{"formula": "Zr2WSi2", "sg": "P4/mbm", "case": "+0.8% biaxial strain in the (001) plane", "xc": "DFT-PBEsol", "589 nm reflectivity [%]": 49.97, "n at 589 nm": 3.528, "extinction coefficient at 589 nm": 2.776, "n at 193 nm": 2.377, "extinction coefficient at 193 nm": 2.451}
{"formula": "Sb2STe2", "sg": "P2/m", "case": "+1% uniaxial strain along [010]", "xc": "rev-vdW-DF2", "589 nm reflectivity [%]": 70.93, "n at 589 nm": 4.071, "extinction coefficient at 589 nm": 5.504, "n at 193 nm": 1.339, "extinction coefficient at 193 nm": 1.413}
{"formula": "D022 NbPd3", "sg": "I4/mmm", "case": "+2.4% biaxial strain in the (001) plane, other dimensions held", "xc": "DFT-r2SCAN", "589 nm reflectivity [%]": 55.29, "n at 589 nm": 5.041, "extinction coefficient at 589 nm": 2.933, "n at 193 nm": 0.821, "extinction coefficient at 193 nm": 2.225}
{"formula": "tetragonal Ca2HfNbSe6", "sg": "P4/mmm", "case": "on the lattice of Sr2HfNbSe6", "xc": "DFT-r2SCAN", "589 nm reflectivity [%]": 44.37, "n at 589 nm": 2.652, "extinction coefficient at 589 nm": 2.394, "n at 193 nm": 1.897, "extinction coefficient at 193 nm": 1.351}
{"formula": "orthorhombic AgZn2GaO4", "sg": "Ama2", "xc": "DFT-HSE06", "589 nm reflectivity [%]": 13.49, "n at 589 nm": 2.098, "extinction coefficient at 589 nm": 0.322, "n at 193 nm": 1.991, "extinction coefficient at 193 nm": 0.445}
{"formula": "tetragonal Pt4Ag3Sn", "sg": "I4/mmm", "case": "+2.4% biaxial strain in the (110) plane", "xc": "r²SCAN+rVV10", "589 nm reflectivity [%]": 58.66, "n at 589 nm": 2.589, "extinction coefficient at 589 nm": 3.489, "n at 193 nm": 1.469, "extinction coefficient at 193 nm": 1.675}
{"formula": "tetragonal CoNiAl2", "sg": "I4/mmm", "xc": "DFT-PBEsol", "589 nm reflectivity [%]": 40.73, "n at 589 nm": 2.364, "extinction coefficient at 589 nm": 2.154, "n at 193 nm": 1.996, "extinction coefficient at 193 nm": 2.465}
{"formula": "HgInAsSe", "sg": "R3m", "case": "+2.25% shear strain between [1-100] and [11-20]", "xc": "DFT-r2SCAN", "589 nm reflectivity [%]": 37.41, "n at 589 nm": 3.725, "extinction coefficient at 589 nm": 1.218, "n at 193 nm": 1.850, "extinction coefficient at 193 nm": 1.875}
{"formula": "rhombohedral Ti4Ru", "sg": "R-3m", "xc": "SCAN", "589 nm reflectivity [%]": 55.92, "n at 589 nm": 4.053, "extinction coefficient at 589 nm": 3.354, "n at 193 nm": 0.934, "extinction coefficient at 193 nm": 2.442}
{"formula": "monoclinic RuNi2Cu5", "sg": "C2/m", "xc": "DFT-r2SCAN", "589 nm reflectivity [%]": 64.22, "n at 589 nm": 2.571, "extinction coefficient at 589 nm": 3.999, "n at 193 nm": 1.287, "extinction coefficient at 193 nm": 1.938}
{"formula": "orthorhombic MoRu5", "sg": "Cmmm", "case": "at 6 GPa", "xc": "vdW-DF2", "589 nm reflectivity [%]": 73.25, "n at 589 nm": 3.608, "extinction coefficient at 589 nm": 5.720, "n at 193 nm": 0.688, "extinction coefficient at 193 nm": 2.431}
{"formula": "orthorhombic Al4CO4", "sg": "Cmc21", "case": "+4.5% shear strain between [010] and [100]", "experiment": "unstrained Al4CO4 (orthorhombic): refractive index = 2.01 (at 589 nm, greatest principal value)", "xc": "G0W0+BSE", "589 nm reflectivity [%]": 8.763, "n at 589 nm": 1.841}
{"formula": "tetragonal TeO2Br2", "sg": "P4/mmm", "xc": "rev-vdW-DF2", "589 nm reflectivity [%]": 17.94, "n at 589 nm": 1.876, "extinction coefficient at 589 nm": 0.934, "n at 193 nm": 1.720, "extinction coefficient at 193 nm": 0.794}
{"formula": "tetragonal Ni4Rh5Zn", "sg": "P4/mmm", "xc": "DFT-PBEsol", "589 nm reflectivity [%]": 72.80, "n at 193 nm": 1.069}
{"formula": "rhombohedral Zn2BiSbO6", "sg": "R-3", "xc": "G0W0+BSE", "589 nm reflectivity [%]": 15.13, "n at 589 nm": 2.273}
{"formula": "trigonal Nb3TiC2N2", "sg": "P3m1", "xc": "MS-B86bl", "589 nm reflectivity [%]": 42.94, "n at 589 nm": 3.698, "extinction coefficient at 589 nm": 1.963, "n at 193 nm": 2.299, "extinction coefficient at 193 nm": 2.184}